Formula  Symmetry  Functional  Remark  Bulk modulus [GPa]
KCsLiVTe4  I-4  PET-MAD-S 1.6+D3(BJ) (machine-learned potential)  -  16
Cs2OsO2F4  C2/m  PBEsol  -  22
SnSi3O8  Immm  PET-OMat-S (machine-learned potential)  -  231
ZrNb3Al2C2  P3m1  PET-OMAD-S (machine-learned potential)  -  149
LaPt4Pd  P-6m2  PBEsol  -  195
LaCdSi2  P-3m1  PET-MAD-S 1.6 (machine-learned potential)  -  69
Mg2YAg  F-43m  SevenNet-l3i5 (machine-learned potential)  -  45
Mg2Cd4Se5Te  P3m1  PBEsol  -  48
Mn4STe3  R3m  PET-OMat-S (machine-learned potential)  not the ground state  28
Rb2MgI2Cl2  I4/mmm  MACE-MPA-0 (machine-learned potential)  -  13
Zn2SnSiSbAs3  P1  SevenNet-l3i5 (machine-learned potential)  -  53
LiCdSeI  R3m  PET-OMat-S (machine-learned potential)  -  27